wurtzite AlN (space group P63mc), manganese replacing aluminum (Mn_Al), q = +2, 2 unpaired spins by PBEsol (partly with r²SCAN force constants) + T-matrix (remark: not checked against measurements; the defect's scattering is probably a little low; a charged defect's resonance can depend on the cell's size; leaves out scattering by the defect's spin or reorientation) → first (lowest) phonon-scattering resonance frequency, from phase shifts, whether sharp or broad 6.2 THz
alpha-Ga2O3 (space group R-3c), C on O's site, charge -1, 1 unpaired electron by r²SCAN + T-matrix (remark: not checked against measurements; the defect's scattering is probably a little low; a charged defect's resonance can depend on the cell's size; leaves out scattering by the defect's spin or reorientation; the change in the bonds probably reaches beyond the atoms calculated) → first (lowest) phonon-scattering resonance frequency, from phase shifts, whether sharp or broad 3.4 THz
3C-SiC (space group F-43m), niobium replacing carbon (Nb_C), +3 charge state, Nb relaxes to an interstitial-like position next to the vacated site by HSE06 (partly with r²SCAN force constants) + T-matrix (remark: not checked against measurements; the defect's scattering is probably a little low; a charged defect's resonance can depend on the cell's size) → first (lowest) phonon-scattering resonance frequency, from phase shifts, whether sharp or broad 4.7 THz
α-Al2O3 (space group R-3c), Mo on Al's site, neutral, 3 unpaired electrons by r²SCAN + T-matrix (remark: not checked against measurements; leaves out scattering by the defect's spin or reorientation) → first (lowest) phonon-scattering resonance frequency, from phase shifts, whether sharp or broad 5.7 THz
ZnInGaO4 (space group R3m), iron replacing gallium (Fe_Ga), modeled as ordered, net defect charge +1 e, N↑ − N↓ = 4 by HSE06 (partly with r²SCAN force constants) + T-matrix (remark: not checked against measurements; the defect's scattering is probably a little low; a charged defect's resonance can depend on the cell's size; leaves out scattering by the defect's spin or reorientation; the change in the bonds probably reaches beyond the atoms calculated; the real, disordered material conducts heat much less well) → first (lowest) phonon-scattering resonance frequency, from phase shifts, whether sharp or broad 5.1 THz